Crystal, System, Method, Remark, Result
amorphous In-Ga-Zn-O (In:Ga:Zn = 2:1:2), "O atom (bonded to 3 In at 2.07 to 2.20 Å), defect-free, quenched sample 1", HSE06 on r²SCAN geometries, such values missed their lab check; a learned potential made the glass, ¹⁷O quadrupolar coupling constant C_Q 4.56 MHz
a-In-Ga-O (cation ratio In:Ga = 3:1), "O atom (bonded to 4 In; 3.22 Å from the defect) at an O vacancy holding one H (charge -1; as H on metal; the missing O was bonded to 3 In and 1 Ga; nearest metals Ga at 1.6 Å, In at 2.3 Å, In at 2.6 Å, In at 3.0 Å and In at 3.6 Å)", LAK on r²SCAN geometries, "such values missed their lab check; a learned potential made the glass; it may ionize in a larger cell; metals trap two of the electrons, and in HSE06 such forms are almost never as stable as charge +1", ¹⁷O quadrupolar coupling constant C_Q -2.10 MHz
a-In-Ga-O (cation ratio In:Ga = 1:1), "O atom (bonded to 1 In and 2 Ga; 3.16 Å from the defect) at interstitial H (charge -1; as H on metal; nearest metals In at 1.9 Å, In at 2.0 Å, Ga at 2.6 Å, In at 2.9 Å and Ga at 3.4 Å)", HSE06 on r²SCAN geometries, such values missed their lab check; a learned potential made the glass; usually not the lowest form at this charge; includes a lasting rearrangement of the glass, ¹⁷O quadrupolar coupling constant C_Q 5.44 MHz
a-InGaZnO₄ (cooling rate 270 K/ps), "O atom (bonded to 1 In and 2 Zn; 3.47 Å from the defect) at an O vacancy holding one H (charge +1; as H on metal; the missing O was bonded to 1 In, 1 Ga and 2 Zn; nearest metals Ga at 1.9 Å, Zn at 2.4 Å, Zn at 2.5 Å, In at 2.8 Å and Ga at 3.3 Å)", DFT-r2SCAN, such values missed their lab check; a learned potential made the glass, ¹⁷O quadrupolar coupling constant C_Q 4.95 MHz; quadrupolar asymmetry parameter ηQ 0.48
a-In-Zn-O (cation ratio In:Zn = 1:3), "O atom (of a hydroxyl; neighbours Zn at 2.12 Å (which has 5 O), Zn at 2.14 Å (4 O), In at 2.25 Å (5 O); H at 0.972 Å; 0.97 Å from the defect) at an O vacancy holding two H (charge +2; as one H on metal and a hydroxyl; the missing O was bonded to 1 In and 3 Zn; nearest metals Zn at 2.0 Å, Zn at 2.3 Å, Zn at 2.4 Å, In at 2.4 Å and Zn at 3.2 Å)", DFT-r2SCAN, such values missed their lab check; a learned potential made the glass, ¹⁷O quadrupolar coupling constant C_Q -5.47 MHz; quadrupolar asymmetry parameter ηQ 0.79
amorphous In-Ga-Zn-O (In:Ga:Zn = 2:2:1), "O atom (bonded to 3 In and 1 Zn at 1.98 to 2.19 Å), defect-free, quenched sample 7", LAK on r²SCAN geometries, such values missed their lab check; a learned potential made the glass, ¹⁷O quadrupolar coupling constant C_Q -1.97 MHz
a-Ga-Zn-O (cation ratio Ga:Zn = 1:5), "O atom (bonded to 1 Ga and 2 Zn at 1.90 to 1.96 Å), defect-free, quenched sample 2", LAK on r²SCAN geometries, such values missed their lab check; a learned potential made the glass, ¹⁷O quadrupolar coupling constant C_Q 5.50 MHz
a-Ga-Zn-O (cation ratio Ga:Zn = 1:1), "O atom (bonded to 2 Ga and 1 Zn; to 2 Ga without the defect; 3.22 Å from the defect) at an O vacancy holding two H (charge 0; as two H on metals; the missing O was bonded to 2 Ga and 2 Zn; nearest metals Ga at 1.9 Å, Zn at 2.3 Å, Zn at 2.7 Å, Zn at 3.0 Å and Ga at 3.0 Å)", LAK on r²SCAN geometries, such values missed their lab check; a learned potential made the glass, ¹⁷O quadrupolar coupling constant C_Q 4.88 MHz